Computed values

r²SCAN+rVV10 predicts that tetragonal CrCo2S4 in P-42m, tetragonal (remark: doubtful) has a volume of 19 Å³/atom.

HSE06 predicts that Ru2N in P63/mmc has a volume of 11 Å³/atom.